Calculated properties

Formula; Case; Functional; Remark; Result
H-covered 4H-SiC(11-20); "reaction SiH4(g) + H* → SiH3* + H2(g) (exchange with a surface group; the molecule's Si atom gives one of its own H atoms to the leaving group, and takes the surface's) at a surface Si atom, 1.07 nm² cell"; r2SCAN+rVV10; -; "ΔE_ZPE for reactant adsorption before reaction 0.03 eV; ZPE(separated products) − ZPE(separated reactants) -0.12 eV"
otherwise clean (10-10)-oriented AlN surface; "reaction H2O(g) + Cl* → OH* + HCl(g) (exchange with a surface group; the molecule's H atom bonds to the surface group's Cl atom, and the rest of the molecule stays on the surface) at a surface Al atom, adjacent N-H group, surface supercell of 1.23 nm²"; r2SCAN+rVV10; -; "ΔE_ZPE of adsorption, prior to reaction 0.00 eV; change in zero-point energy from the separated reactants to the separated products -0.07 eV"
Ge(111):H with one H per top Ge; "etch step I(g) → I (on its neighbour Ge), with the surface's Ge-Ge parted (the first reaction of I• near the Ge-Ge back bond of (*Ge)GeI3; once the site has reacted with 2 HI), periodic surface cell, 1.25 nm² in area"; r2SCAN+rVV10; without the halogen atom's spin-orbit coupling; zero-point vibrational energy correction to the adsorption energy before reaction 0 eV
amorphous Si3N4 with NH2 and NH surface densities of 4.3 and 4.3 nm⁻²; etch step (*N)2(*NH)Si(OH) + H2O(g) → (*N)2Si(OH)2···*NH2 (H2O adding across the Si-N back bond (to *NH)), initial Si coordination: O 1.64, N 1.71, N 1.79, N 1.86 Å, cell area 1.16 nm²; r2SCAN+rVV10; "one patch of a glass that a learned potential made; one site of one small amorphous model; the surface is metastable, as it has a lower form"; ΔZPE_ads (before reaction) 0.11 eV
clean GaAs(110), strained by +1.5% in its plane; "reaction Ga(CH3)3(g) → Ga(CH3)2* + CH3* (dissociative adsorption; Ga(CH3)2 goes to the As atom and CH3 to the Ga atom) at two bonded surface atoms (bare Ga and bare As), 1.39 nm² cell"; r2SCAN+rVV10; -; "ΔE_ZPE of adsorption, prior to reaction 0.03 eV; zero-point correction to ΔE_rxn, from the separated reactants to the product 0.05 eV"
hydroxylated α-cristobalite SiO2(101) (single silanols, 4.9 OH/nm²); "reaction O-SiH2(NHtBu)* + MeOH → O-SiH2(OMe)* + tBuNH2 (co-reactant's ligand exchange; following O-H* + SiH2(NHtBu)2 → O-SiH2(NHtBu)* + tBuNH2; the grafted Si is bonded to one O of the surface), simulation box cross-sectional area: 1.63 nm2"; r2SCAN+rVV10; -; "ΔE_ZPE for reactant adsorption before reaction 0.07 eV; ZPE(separated products) − ZPE(separated reactants) 0.06 eV"
fluorinated monoclinic ZrO2(001), with 7.5 bridging F per nm²; etch step HCl(g) → Cl (on 1 Zr) + H (on 1 O) (HCl splitting its H-Cl bond, starting over Zr and O), simulation box with 1.07 nm² in-plane area; r2SCAN+rVV10; -; "ΔZPE_ads (before reaction) 0.05 eV; zero-point vibrational energy (ZPVE) contribution to the reaction energy from isolated reactants to product 0.14 eV"